Compound & Case & Functional & Remark & ΔE_rxn for the ligand-uptake step [eV] \\
\hline
ZrF₄ (amorphous) & reaction ZrH2* + F* + H2(g) → ZrH3* + HF(g) at a top Zr atom (originally bonded to 6 F), 1.39 nm² cell & ωB97M-V//r²SCAN+rVV10 & not checked against measurements; one site of one small amorphous model & 1.89 \\
bare anatase TiO2(101) & reaction Ti(CF3COO)2* + CF3COOH(g) → Ti(CF3COO)3* + H* (on O) at a top Ti atom (originally bonded to 5 O), 1.55 nm² cell & ωB97M-V//r²SCAN+rVV10 & not checked against measurements; a state may be metastable & -1.16 \\
fluorinated (1̄11) surface of monoclinic HfO₂ with 18.3 F atoms per nm² & reaction Hf* + PMe3(g) → Hf(PMe3)* at a top Hf atom (originally bonded to 6 F; already out on the surface, 6.3 Å from its lattice site), in a rebuilt form of the surface, 1.31 nm² cell & ωB97M-V//r²SCAN+rVV10 & not checked against measurements; a state may be metastable; the surface has many rebuilt forms, and lower ones may exist; the surface is metastable, as it has a lower form & -1.72 \\
fivefold site on the (011̄2) surface of GaF₃ & reaction Ga* + F* + HBr(g) → GaBr* + HF(g) at a top Ga atom (originally bonded to 5 F), 2.01 nm² cell & r²SCAN+rVV10 & not checked against measurements; a state may be metastable & -0.24 \\
HfF₄(100) slab with one more HfF₄ unit & reaction Hf(HCOO)2* + F* + HCOOH(g) → Hf(HCOO)3* + HF(g) at the added Hf atom (originally bonded to 6 F), 1.52 nm² cell & RPBE//r²SCAN+rVV10 & not checked against measurements & -0.06 \\
α-AlF3(01-12) at its sixfold site & reaction AlCl2* + F* + HCl(g) → AlCl3* + HF(g) at a top Al atom (originally bonded to 6 F), 1.92 nm² cell & HSE06-D3(BJ)//r²SCAN+rVV10 & not checked against measurements; a state may be metastable & 1.06 \\
(0001) surface of GaN with an Cl : top-Ga ratio of 3 : 4 & reaction Ga(CF3COO)* + Cl* + CF3COOH(g) → Ga(CF3COO)2* + HCl(g) at a top Ga atom (originally bonded to 3 N and 2 Cl), 1.05 nm² cell & RPBE//r²SCAN+rVV10 & not checked against measurements; a state may be metastable; the polar slab has an unscreened field & 2.85 \\
fluorinated α-Al₂O₃ (0001) surface with an F coverage of 10.2 nm⁻² & reaction Al* + F* + iPrOH(g) → Al(OiPr)* + HF(g) at a top Al atom (originally bonded to 3 F and 3 O), in a rebuilt form of the surface, 1.37 nm² cell & ωB97M-V//r²SCAN+rVV10 & not checked against measurements; the surface has many rebuilt forms, and lower ones may exist & -0.74 \\
clean NiO(100) & reaction Ni* + Htfac(g) → Ni(tfac)* + H* (on O) (tfac = trifluoroacetylacetonate) at a top Ni atom (originally bonded to 5 O), 1.38 nm² cell & r²SCAN+rVV10 & not checked against measurements & -1.71 \\